Task: estimate the r2SCAN+U ΔSCF, scaled to measurement result for Ba2MgSi2O7 in C2/c.
Answer: estimated lowest 4f→5d absorption energy of Ce³⁺ 3.85 eV

Q: What does r2SCAN give for Y4ZrSi3 in P-31m, #162?
A: The elongation ratio of the Wulff shape is 1, the equilibrium morphology flatness is 1.16, the largest {hkl} Wulff area fraction is 20 %, the mean surface energy of the equilibrium morphology is 1.35 J/m², the formation energy of a 5-nanometer particle is -0.523 eV/atom and the Wadell sphericity of the Wulff polyhedron is 0.97.

Task: estimate the r2SCAN+rVV10 result for Cu2Ge3O8 in C2/m, #12.
Answer: magnetic moment per atom 0.00 Bohr magnetons per atom

Task: estimate the r2SCAN result for the (011) Ca7Mn(O2)8 surface in P1, #1.
Answer: surface energy γ 0.75 J/m²